SnZnRu in I4/mmm by DFT (r2SCAN) => mean Bader basin volume (Ru) 18.4 Å³, mean Bader basin volume (Zn) 12.8 Å³, mean Bader basin volume (Sn) 18.8 Å³
CuLaP in P$\bar{6}$m2 by DFT (r2SCAN) => mean Bader basin volume (La) 22.1 Å³, mean Bader basin volume (Cu) 15.8 Å³, mean Bader basin volume (P) 22.5 Å³
ReInBa$_{4}$O$_{8}$ in Cmmm by DFT (r2SCAN) => mean Bader basin volume (Ba) 23.8 Å³, mean Bader basin volume (In) 11.1 Å³, mean Bader basin volume (Re) 10.1 Å³, mean Bader basin volume (O) 14.1 Å³
MoMn2GeN in P4/mbm by DFT (r2SCAN) => mean Bader basin volume (Mo) 14.5 Å³, mean Bader basin volume (Mn) 10.6 Å³, mean Bader basin volume (Ge) 17.6 Å³, mean Bader basin volume (N) 9.0 Å³
V$_{2}$Sr$_{2}$O$_{7}$ in Cmc2$_{1}$ by DFT (r2SCAN) => mean Bader basin volume (Sr) 15.9 Å³, mean Bader basin volume (V) 6.7 Å³, mean Bader basin volume (O) 13.4 Å³
C$_{10}$H$_{22}$Cl$_{4}$Se$_{2}$Sn in C2/c by r2SCAN+rVV10 => mean Bader basin volume (Sn) 13.8 Å³, mean Bader basin volume (C) 9.1 Å³, mean Bader basin volume (H) 6.5 Å³, mean Bader basin volume (Se) 25.2 Å³, mean Bader basin volume (Cl) 31.8 Å³
RhCoKCl$_{6}$ in C2 by r2SCAN+U+rVV10 => mean Bader basin volume (K) 21.7 Å³, mean Bader basin volume (Co) 10.5 Å³, mean Bader basin volume (Rh) 13.2 Å³, mean Bader basin volume (Cl) 29.0 Å³
TbTl3 in Pm-3m by DFT (r2SCAN) => mean Bader basin volume (Tb) 19.6 Å³, mean Bader basin volume (Tl) 28.7 Å³
Cu$_{2}$NiMn$_{3}$P$_{6}$O$_{24}$ in P1 by r2SCAN+U => mean Bader basin volume (Cu) 10.2 Å³, mean Bader basin volume (Ni) 8.4 Å³, mean Bader basin volume (Mn) 6.6 Å³, mean Bader basin volume (P) 2.8 Å³, mean Bader basin volume (O) 14.3 Å³
ZrSc$_{2}$La in P4/mmm by DFT (r2SCAN) => mean Bader basin volume (La) 36.0 Å³, mean Bader basin volume (Sc) 18.5 Å³, mean Bader basin volume (Zr) 35.9 Å³
Pb$_{2}$Cd$_{2}$KCs$_{3}$ in Pm by DFT (r2SCAN) => mean Bader basin volume (Cs) 45.4 Å³, mean Bader basin volume (K) 29.0 Å³, mean Bader basin volume (Cd) 41.1 Å³, mean Bader basin volume (Pb) 59.7 Å³
Th$_{3}$BSe$_{2}$ in C2/m by r2SCAN+rVV10 => mean Bader basin volume (Th) 23.9 Å³, mean Bader basin volume (B) 20.9 Å³, mean Bader basin volume (Se) 28.9 Å³
Rh5Sn in Cmmm by DFT (r2SCAN) => mean Bader basin volume (Rh) 14.8 Å³, mean Bader basin volume (Sn) 14.0 Å³
C$_{16}$H$_{14}$N$_{2}$S$_{3}$ in P$\bar{1}$ by r2SCAN+rVV10 => mean Bader basin volume (C) 10.4 Å³, mean Bader basin volume (H) 6.2 Å³, mean Bader basin volume (N) 16.0 Å³, mean Bader basin volume (S) 26.1 Å³
SnAg$_{2}$BaSe$_{4}$ in Ama2 by r2SCAN+rVV10 => mean Bader basin volume (Ag) 22.7 Å³, mean Bader basin volume (Ba) 28.0 Å³, mean Bader basin volume (Sn) 21.2 Å³, mean Bader basin volume (Se) 33.1 Å³
Sc4SeS2 in R-3m by DFT (r2SCAN) => mean Bader basin volume (Sc) 15.2 Å³, mean Bader basin volume (Se) 27.9 Å³, mean Bader basin volume (S) 24.9 Å³